Computed values

* diamond-cubic Ge [Fd-3m], (As_{Ge}–P_{Ge}) defect complex, at the measured lattice, charge 0, atom: P with 3 Ge at 2.33 to 2.34 Å, part of the defect: r²SCAN QTAIM atomic charge of P in the ground state -0.62 e
* AlTi [P4/mmm], P_{i} defect, most favorable position, P surrounded by 4 Ti and 2 Al atoms: r²SCAN (remark: run without spin, though r2SCAN would give the crystal moments) Bader charge on P -2.41 e, V_Bader(P) 21.6 Å3
* gaseous phosphine (PH3), P atom (bonded to 3 H), free molecule: r2SCAN on r2SCAN+rVV10 geometries atoms-in-molecules (AIM) charge on P in the ground state 1.40 e, final-state partial charge on P from Bader analysis, including the charge of the core hole 0.41 e
* hydroxylated α-Al2O3(0001) (15.3 bridging OH/nm²), P atom (in F4P; bonded to 4 F, and to O of the surface) of reacted PF5 (split into F4HOP (with OH from the slab, with no bond to the surface) and F (on Al)), adsorbed at an areal density of 0.73/nm²: r2SCAN on r2SCAN+rVV10 geometries (remark: other products may be lower) atoms-in-molecules (AIM) charge on P in the ground state 3.86 e, final-state partial charge on P from Bader analysis, including the charge of the core hole 3.70 e, ΔN_Bader of the adsorbate (core-hole state minus ground state, overestimates charge transfer) 0.38
* an extra P atom in amorphous W2N, relaxed from the largest voids, mean over sites: r²SCAN (remark: a learned potential made the glass) Bader effective charge of P at its stable site, positive for electron loss -0.99 e, Bader atomic volume of P in the relaxed resting position 16.5 Å3, local magnetic moment of P in the relaxed position 0.0 μB, minimum interatomic distance to P at its resting site 2.39 Å
* Cu [Fm-3m], interstitial P, most stable site, P next to 6 Cu, host Cu displaced off the lattice sites: r²SCAN Bader charge on P -0.38 e, V_Bader(P) 12.8 Å3
* OH-terminated α-cristobalite SiO2(101) bearing 4.9 single Si–OH groups per square nanometer, P atom (bonded to 5 F, and to O of the surface) of intact adsorbed PF5, adsorbed at an areal density of 0.61/nm²: r2SCAN on r2SCAN+rVV10 geometries (remark: at best metastable, as a reacted form is lower) atoms-in-molecules (AIM) charge on P in the ground state 3.86 e, final-state partial charge on P from Bader analysis, including the charge of the core hole 3.67 e, ΔN_Bader of the adsorbate (core-hole state minus ground state, overestimates charge transfer) 0.26
* P on Ta's site in amorphous Ta36Si14N50, mean over sites: r²SCAN (remark: a learned potential made the glass) Bader charge on the P atom 1.61 e, P Bader volume 9.9 Å3, atomic magnetic moment of P 0.0 μB, nearest-neighbor distance of P 1.67 Å